Calculated properties

We ran r2SCAN meta-GGA on PdNi3 in C2/m, monoclinic and found that its formation energy is 0.04 eV/atom.
When MgSr3Ge5O14 in P321, trigonal is calculated with r2SCAN meta-GGA, the formation energy is -2.40 eV/atom.
We ran r2SCAN meta-GGA on Ta18N17 in P-6m2, hexagonal and found that its formation energy is -1.23 eV/atom.
We ran r2SCAN meta-GGA on Pd3RhCsTe2 in Amm2, orthorhombic and found that its formation energy is -0.41 eV/atom.
We ran r2SCAN meta-GGA on Nb2N3 in Pnma, orthorhombic and found that its formation energy is -1.13 eV/atom.
When CsTlZnB2O5 in P-1 is calculated with r2SCAN meta-GGA, the formation energy is -2.06 eV/atom.
Measurements on AlGdO3 (Pnma) find a formation enthalpy of -1785 kJ/mol (perovskite, 298 K). We ran r2SCAN meta-GGA on orthorhombic AlGdO3 and found that its formation energy is -3.58 eV/atom.
We ran r2SCAN meta-GGA on Pt5GeSb in P4/mmm, tetragonal and found that its formation energy is -0.28 eV/atom.
We ran r2SCAN meta-GGA on PdNaSi in P4/nmm, tetragonal and found that its formation energy is -0.39 eV/atom.
We ran HSE06 hybrid DFT on AlCu3SiSe5 in Cc, monoclinic and found that its formation energy is -0.51 eV/atom.
We ran r2SCAN+U on V6Y5SrO24 in I-4m2, tetragonal and found that its formation energy is -3.08 eV/atom.
When Ti2Pt3Al2Ge2 in P3m1 is calculated with r2SCAN meta-GGA, the formation energy is -0.89 eV/atom.
We ran r2SCAN meta-GGA on TiNi15Cu14H16 in P4 and found that its formation energy is -0.03 eV/atom.
When Li3Pr3W2O12 in Ia-3d is calculated with r2SCAN meta-GGA, the formation energy is -2.94 eV/atom.
We ran r2SCAN meta-GGA on Ni3Nb2Si Laves phase and found that its formation energy is -0.50 eV/atom.
We ran r2SCANh on Cd2Cs2O3 in P21/c, monoclinic and found that its formation energy is -1.22 eV/atom.